First-principles data

Crystal; Space group; System; Functional; Remark; Result
AlLuCdSe3Te; P1, triclinic; -; optB86b-vdW; doubtful: it includes the strain energy of another functional's geometry; heat of formation -0.88 eV atom⁻¹
Mo2Ta5; I4/mmm, tetragonal; -; PET-OMAD-S (machine-learned potential); -; V/N 16.9 Å3/atom
BaIr2BAs; I4mm; -; r²SCAN; -; heat of formation -0.68 eV atom⁻¹
Rh2FeTi3; P4/mmm, tetragonal; -; PBEsol; -; V/N 13.8 Å3/atom
ZnMgSb2O7; C2, monoclinic; -; HSEsol; -; calculated energy gap 3.62 eV
copper(I) perrhenate; I-4, tetragonal; -; HSE06; -; calculated direct band gap 3.136 eV
LuSc3O6; P3m1, trigonal; -; HSE06; -; calculated direct band gap 5.630 eV
Ti3WAu2; P4/mmm; -; PBEsol; -; minimum optical phonon frequency ω_min at the Γ point (imaginary modes negative) 61.83 1/cm
BaRh2GeAs; I4mm; -; r²SCAN; -; "lattice parameter a 4.095 Å; cell length c 12.90 Å; ρ 7.534 g/cm³; mean distance to the closest neighbouring atom 2.634 Å; minimum distance from Ba to its nearest neighbors 3.444 Å; maximum distance from Ba to its first-shell neighbors 4.095 Å"
TaOCl2Br; C2/m; -; rVV10; without LO-TO splitting; highest optical phonon frequency at Γ 463 1/cm
InGeCrF6; P3, trigonal; uniaxial [11-20] strain of -1.5%; rVV10; doubtful; "cell length c 5.279 Å; minimum distance from Ge to its nearest neighbors 2.033 Å; maximum distance from Ge to its first-shell neighbors 2.045 Å"
Ba3GaO5; I4/mcm; -; PBEsol; -; heat of formation -2.36 eV atom⁻¹
AlGa3P4; R3m, rhombohedral; uniaxial [0001] strain of -1.6%; PBEsol; -; calculated energy gap 1.32 eV
MgK2GeTe4; I-42m, tetragonal; -; B3PW91; -; V/N 34.4 Å3/atom
gallium niobate; F-43m, cubic; -; MS2; doubtful: it includes the strain energy of another functional's geometry; heat of formation -2.21 eV atom⁻¹
Ti2CO; I41/amd; -; SG4; -; electronic density of states near the Fermi level (within about 0.2 eV) 0.380 states/eV per atom
ZnRhIrTa; I-4m2, tetragonal; ε = +1.5% along [001], all other strain components zero; HSE06; -; minimum optical phonon frequency ω_min at the Γ point (imaginary modes negative) 126.3 1/cm
Ag2SnSe2Te; Cmc21; -; GW (G0W0@r²SCAN); -; calculated energy gap 0.51 eV
Cu2GeSTe2; Imm2, orthorhombic; -; HSE06; -; compression modulus 59 GPa
SnNi2La2; Immm, orthorhombic; -; HSE06; -; electronic density of states near the Fermi level (within about 0.2 eV) 0.276 states/eV per atom
Ni5Zr; Cmmm, orthorhombic; -; MACE-MPA-0 (machine-learned potential); -; V/N 12.5 Å3/atom
Lu3O4Br; P4/mmm; -; PBEsol; doubtful: the cell is unstable against strain in DFT; "stiffness matrix element C11 194.8 GPa; stiffness matrix element C12 74.86 GPa; stiffness matrix element C13 19.22 GPa; stiffness matrix element C33 92.72 GPa; stiffness matrix element C44 -11.85 GPa"
W2TiO8; C2/m, monoclinic; -; LDA; -; m_h* (harmonic average over directions) 1.611 m_0
IrNaS2; P-3m1, trigonal; -; mBEEF; -; CBM effective mass 0.43 m_0
CoInF6; R-3, rhombohedral; -; r²SCAN; -; largest on-site spin moment 3.215 μ_B
Al2In2As3Sb; Pmm2, orthorhombic; -; PBEsol; -; "longitudinal wave speed c_L in a polycrystal 4.488 km/s; speed of sound (shear waves, polycrystal) 2.461 km/s; Debye characteristic temperature from elastic data 272.8 K"
LuLiS2; R-3m, rhombohedral; -; mTASK; -; CBM effective mass 0.42 m_0
LiO8; C2/m; -; HSE06+D3(BJ); -; heat of formation 0.07 eV atom⁻¹
W2Nb2C3; Imm2, orthorhombic; -; MS1; doubtful: it includes the strain energy of another functional's geometry; heat of formation -0.14 eV atom⁻¹
GaLaOTe2; Pca21, orthorhombic; -; r²SCAN; -; m_h* (harmonic average over directions) 0.546 m_0
GaCdPt2; P4/mmm, tetragonal; -; r²SCAN; doubtful; Fermi-surface average of v_F 8.268 10⁵ m/s
Ga3LaMg4; P4/mmm, tetragonal; -; PET-MAD-S 1.6 (machine-learned potential); -; minimum optical phonon frequency ω_min at the Γ point (imaginary modes negative) 67.99 1/cm